MnCo3Ga2(010) surface in Cmmm, d_slab = 5.9 Å
functional: DFT (r2SCAN)
remark: doubtful
vacuum work function: 4.76 eV

HfZr6N7 in C2/m, neutral O interstitial defect (O_i), 28 atoms per supercell
functional: DFT (r2SCAN)
average DOS within approximately ±0.4 eV of the Fermi level: 0.273 states/eV per atom

Ti2Se in C2/m, (100) surface, 6.9 Å film
functional: DFT (PBEsol)
vacuum work function: 4.13 eV

Ni2CuAl2 in R3m
functional: hybrid DFT (HSE06)
theoretical band-gap energy: 0.00 eV

Pb2SiO4 in Pnma
functional: DFT (r2SCAN)
theoretical band-gap energy: 3.63 eV

KGa in Pnma, (010) surface, 8.9 Å film
functional: hybrid DFT (HSE06)
remark: doubtful: the k-points may have missed a band edge, or a crossing of bands
electron affinity χ: 2.29 eV

Ba2CuGa7 in Cmm2, Cd dopant on a Ga site (Cd_Ga) (site 2 of 5), sublattice concentration 1/21
functional: DFT (r2SCAN)
energy of substitution: 0.41 eV

AlBNP in Pmc21, C dopant on a N site (C_N), sublattice concentration 1/8
functional: DFT (r2SCAN)
energy of substitution: 2.59 eV

Sc2HfIn3(101) surface in P4/mmm, d_slab = 6.1 Å
functional: HSE12s
average DOS within approximately ±0.2 eV of the Fermi level: 0.608 states/eV per atom

full-Heusler MgPd2Sb(110) surface, d_slab = 6.8 Å
functional: PET-MAD-S 1.6 (machine-learned potential)
surface energy σ: 0.78 J m⁻²

Ag2In3Sn2 in C2/m
functional: DFT (r2SCAN)
ΔE_f: 0.10 eV/atom

BaNiSi(001) surface in Cmce, d_slab = 3.8 Å
functional: hybrid DFT (HSE06)
theoretical lowest direct band-gap energy E_dir: 1.107 eV

CdZn2Se3, sheet
functional: HSEsol
theoretical largest E_g near the Fermi energy: 3.069 eV
theoretical ε(lowest unoccupied) − ε(highest occupied): 3.069 eV

Pb4SnS4Se(010) surface in Imm2, d_slab = 5.9 Å
functional: DFT (PBEsol)
IP: 4.25 eV

chalcopyrite GaAs0.5Sb0.5(110) surface, d_slab = 4.2 Å
functional: evGW0@r2SCAN
theoretical lowest direct band-gap energy E_dir: 3.071 eV
lab value: bulk GaAs0.5Sb0.5 (alloy, F-43m): band gap 0.81 eV

1T-niobium(IV) sulfide, Pt dopant on a Nb site (Pt_Nb), sublattice concentration 1/9
functional: r2SCAN+D3(BJ)
average DOS within approximately ±0.4 eV of the Fermi level: 0.470 states/eV per atom

TiPt3Cu2 in P2/m
functional: DFT (PBEsol)
average DOS within approximately ±0.4 eV of the Fermi level: 0.410 states/eV per atom

FeSeO3F in P21/c, neutral Se-site vacancy (V_Se), 48 atoms per supercell
functional: hybrid DFT (HSE06)
remark: not the ground state; doubtful
theoretical largest E_g near the Fermi energy: 0.852 eV

HfZrTi2N4 in P4/mmm, neutral Hf vacancy, 32-atom cell
functional: DFT (r2SCAN)
average DOS within approximately ±0.4 eV of the Fermi level: 0.345 states/eV per atom

SrAg2Te2 in P-3m1, neutral Te-site vacancy (V_Te), 45-atom cell, μ_i = μ_i(pure element)
functional: DFT (PBEsol)
E_f: 2.26 eV

ordered Hg0.5Zn0.5Se(110) surface in I-42d, d_slab = 6.3 Å
functional: DFT (r2SCAN)
IP: 5.77 eV

Hf4ZrRh(110) surface in P4/mmm, d_slab = 9.1 Å
functional: DFT (PBEsol)
vacuum work function: 4.02 eV

Rb2K2Mg4Bi3Sb in I4mm
functional: DFT (r2SCAN)
electron effective mass: 0.11 m₀

NiAs-type titanium(II) selenide, vanadium dopant on a Ti site, sublattice concentration 1/18
functional: SOGGA11
energy of substitution: 1.11 eV